crystal	symmetry	method	remark	formation energy per atom [eV/atom]
Cu6TeSe6	R-3m	DFT (r2SCAN)	-	0.0
In2Sc2S	R-3m	SevenNet-l3i5 (machine-learned potential)	-	-0.9
CuInAl4O8	F-43m	hybrid DFT (HSE06)	doubtful: it includes the strain energy of another functional's geometry	-2.6
CdNa2SbH	P4/mmm	DFT (PBEsol)	-	-0.2
Ca3AlGa2Si2TaO14	C2	BEEF-vdW	-	-2.9
Ga3ScZn2O8	R-3m	hybrid DFT (HSE06)	-	-2.2
Sn2Cd2Sr	I4/mmm	MACE-MPA-0 (machine-learned potential)	-	-0.3
ScAsS3	R3c	DFT-LDA	-	-1.1
BiAuOSe	Cmme	rev-vdW-DF2	doubtful: it includes the strain energy of another functional's geometry	-0.7
ZnCdPt2	P4/mmm	r2SCAN+D3(BJ)-ATM+SOC	-	-0.5
InNi2Pd	P4/mmm	r2SCAN+rVV10	-	-0.2
Al3GaInSb5	R3m	AM05	doubtful: it includes the strain energy of another functional's geometry	-0.1
K2HfNbO6	Fm-3m	SCAN	-	-2.8
Cs2ThCl4I2	C2/m	DFT (PBEsol)	-	-2.0
HfW2N	P4/nmm	hybrid DFT (HSE06)	-	-0.8
InNbHf2	P4/mmm	DFT (PBEsol)	-	-0.2
TeCl	C2/m	r2SCAN+D3(BJ)	-	-0.5
CdInAlSe3Te	P1	PBEsol+D3(BJ)	doubtful: it includes the strain energy of another functional's geometry	-0.5
AlGa2AsSb2	P3m1	DFT (r2SCAN)	-	-0.3
K3FrF4	Cmmm	hybrid DFT (HSE06)	-	-2.7
CoIrGeSi	Pmn21	PET-OMat-S (machine-learned potential)	doubtful: it relaxed to a cell whose proportions differ from the given one's by over 8%	-0.4
Sn2Lu2O7	C2/m	SevenNet-l3i5 (machine-learned potential)	-	-2.5
SnHf3H	Pm-3m	DFT-LDA	-	-0.4
K2TeBr4I2	C2/m	DFT (PBEsol)	-	-1.1
TiSiC2	Pmc21	MS2	doubtful: it includes the strain energy of another functional's geometry	-0.1
SnCdNa2STe3	Cm	hybrid DFT (HSE06)	doubtful: it includes the strain energy of another functional's geometry	-0.6
Zn3BeS4	P-4m2	DFT-LDA	doubtful: it includes the strain energy of another functional's geometry	-0.9
In3AlCa2O8	Pm	MACE-MPA-0 (machine-learned potential)	-	-2.3
MoTa2Ti	Fm-3m	hybrid DFT (HSE06)	doubtful: it includes the strain energy of another functional's geometry	0.0
Al4LiIr5	P4/mmm	hybrid DFT (HSE06)	doubtful: it includes the strain energy of another functional's geometry	-1.0
NiFe2W	P4/mmm	PET-OMat-S (machine-learned potential)	-	0.0
CaBaTe2	R-3m	PET-MAD-S 1.6 (machine-learned potential)	-	-2.0